Simulation summary

r2SCAN+rVV10 predicts that monoclinic La6 Pd1 Se5 (C2/m, monoclinic) has an elastic tensor component C<sub>11</sub> of 114 GPa, an elastic tensor component C<sub>12</sub> of 45.0 GPa, an elastic tensor component C<sub>13</sub> of 57.6 GPa, an elastic tensor component C<sub>22</sub> of 115 GPa, an elastic tensor component C<sub>23</sub> of 57.0 GPa and an elastic tensor component C<sub>33</sub> of 103 GPa.
r2SCAN+U gives monoclinic Mg2 O8 V3 (C2/m, monoclinic) an elastic tensor component C<sub>11</sub> of 259 GPa, an elastic tensor component C<sub>12</sub> of 86.7 GPa, an elastic tensor component C<sub>13</sub> of 116 GPa, an elastic tensor component C<sub>22</sub> of 217 GPa, an elastic tensor component C<sub>23</sub> of 106 GPa and an elastic tensor component C<sub>33</sub> of 259 GPa.
r2SCAN meta-GGA gives hexagonal Ga1 Ge1 Na1 (P6<sub>3</sub>/mmc, hexagonal) an elastic tensor component C<sub>11</sub> of 141 GPa, an elastic tensor component C<sub>12</sub> of 37.3 GPa, an elastic tensor component C<sub>13</sub> of 4.7 GPa, an elastic tensor component C<sub>33</sub> of 36.5 GPa and an elastic tensor component C<sub>44</sub> of 10.1 GPa.
r2SCAN meta-GGA gives Sc5NbRu6 (Immm) an elastic tensor component C<sub>11</sub> of 264 GPa, an elastic tensor component C<sub>12</sub> of 95.7 GPa, an elastic tensor component C<sub>13</sub> of 144 GPa, an elastic tensor component C<sub>22</sub> of 305 GPa, an elastic tensor component C<sub>23</sub> of 97.8 GPa and an elastic tensor component C<sub>33</sub> of 265 GPa.
r2SCAN meta-GGA predicts that orthorhombic Au1 Ba1 La1 O3 (Cmcm, orthorhombic) (remark: elastically unstable) has an elastic tensor component C<sub>44</sub> of -7.5 GPa, an elastic tensor component C<sub>55</sub> of 28.5 GPa and an elastic tensor component C<sub>66</sub> of 23.6 GPa.
r2SCAN meta-GGA gives Rh2SiSb (P21/m) an elastic tensor component C<sub>11</sub> of 328 GPa, an elastic tensor component C<sub>12</sub> of 122 GPa, an elastic tensor component C<sub>13</sub> of 118 GPa, an elastic tensor component C<sub>22</sub> of 237 GPa, an elastic tensor component C<sub>23</sub> of 131 GPa and an elastic tensor component C<sub>33</sub> of 229 GPa.
r2SCAN meta-GGA gives monoclinic P1 S3 Se2 Y6 (C2/m, monoclinic) an elastic tensor component C<sub>46</sub> of 27.9 GPa.
r2SCAN meta-GGA gives orthorhombic La1 Se3 V1 (Pnma, orthorhombic) an elastic tensor component C<sub>44</sub> of 46.1 GPa, an elastic tensor component C<sub>55</sub> of 43.1 GPa and an elastic tensor component C<sub>66</sub> of 54.1 GPa.